Simulation summary

VTiO3 (R3c), for T = 600 K by r2SCAN+U => lattice thermal conductivity 6.9 W m-1 K-1, κL (isotopically pure) 6.9 W m-1 K-1, κL at 100 nm grain size 5.4 W m-1 K-1, lattice thermal diffusivity αL 1.9 mm²/s, CV 3.70 MJ/(m³ K), Cv-weighted anharmonic phonon linewidth as % of frequency 2.9
Ir3VCa2 (P6_3/mmc) by DFT-r2SCAN => Drude plasma frequency in the a direction 3.4 eV, ħω_p,c 4.5 eV
SrTeSe2 (Pmn2_1) by r2SCAN+rVV10 and r2SCAN => mean longitudinal optical phonon energy 17 meV
PtBiTe (P2_13) by r2SCAN+rVV10 => Fermi-level density of states g(EF) in the presence of SOC 0.49 per eV per atom
β-MoB2 (R-3m) by DFT-r2SCAN => ΔEf -0.45 eV atom⁻¹; vs experiment: MoB2 (hexagonal, P6/mmm): formation enthalpy -96.2 kJ/mol (298 K)
CrP2Se6 (R3), for T = 600 K by r2SCAN+rVV10 (remark: metallic, and in good metals electrons carry most of the heat; the lattice part leaves out scattering by electrons, so may be too high) => κL along a in a single 100 nm grain 1.7 W m-1 K-1, b-axis κph within one 100 nm crystallite 1.7 W m-1 K-1, c-axis lattice thermal conductivity of a single 100 nm grain 0.37 W m-1 K-1
AlTlO2 (Fd-3m), valence-band holes by HSE06 + spin-orbit coupling => Seebeck coefficient at 900 K and a carrier concentration of 1e+18 cm⁻³ 846 μV/K, Seebeck coefficient at 900 K and a carrier concentration of 1e+19 cm⁻³ 647 μV/K, Seebeck coefficient at 900 K and a carrier concentration of 1e+20 cm⁻³ 449 μV/K, Seebeck coefficient at 900 K and a carrier concentration of 1e+21 cm⁻³ 250 μV/K
Ga4HgP4Se (R3m), free carriers (electrons) by HSE06 + spin-orbit coupling => peak thermoelectric power factor per relaxation time at 300 K 16 ×10¹⁰ W/(m K² s), peak thermoelectric power factor per relaxation time at 600 K 53 ×10¹⁰ W/(m K² s), peak thermoelectric power factor per relaxation time at 900 K 96 ×10¹⁰ W/(m K² s)
AlLi3F6 (Pna2_1) by DFT-r2SCAN => ν of the strongest IR band 574 cm^-1, IR intensity of the most intense mode 342 km/mol, total IR intensity 3211 km/mol, highest polar LO phonon frequency 737 cm^-1
HP2-SiS2 (P2_1/c), valence-band holes by HSE06 + spin-orbit coupling => Seebeck coefficient at 300 K and a carrier concentration of 1e+18 cm⁻³ 687 μV/K, Seebeck coefficient at 300 K and a carrier concentration of 1e+19 cm⁻³ 489 μV/K, Seebeck coefficient at 300 K and a carrier concentration of 1e+20 cm⁻³ 292 μV/K, Seebeck coefficient at 300 K and a carrier concentration of 1e+21 cm⁻³ 102 μV/K
SrAl2O7B2 (R-3c), free carriers (electrons) by HSE06 + spin-orbit coupling => Seebeck coefficient at 900 K and a carrier concentration of 1e+18 cm⁻³ -553 μV/K, Seebeck coefficient at 900 K and a carrier concentration of 1e+19 cm⁻³ -356 μV/K, Seebeck coefficient at 900 K and a carrier concentration of 1e+20 cm⁻³ -170 μV/K
ordered Ge0.5Si0.5 (P-6m2), for T = 300 K by DFT-r2SCAN => phonon frequency at 50% of cumulative κ_lat (grain size 100 nm) 108 cm^-1, phonon frequency at 90% of cumulative κ_lat (grain size 100 nm) 193 cm^-1